{"formula": "orthorhombic CoRhAs(001)", "sg": "#62", "case": "Rh termination above As", "xc": "r²SCAN", "magnetic moment within the atomic spheres of the uppermost Co atoms [Bohr magnetons]": 1.62}
{"formula": "zinc-blende ZnSe", "sg": "F-43m", "case": "Se vacancy, in the growth that favours it most", "xc": "r2SCAN with HSE06 band edges", "remark": "further charges may be stable", "formation energy at the VBM for charge state +2 [eV]": -0.47, "formation energy at the VBM for charge state 0 [eV]": 2.25, "formation energy at the VBM for charge state -1 [eV]": 4.63, "formation energy at the VBM for charge state -2 [eV]": 6.82, "formation energy at the VBM for charge state -3 [eV]": 10.22}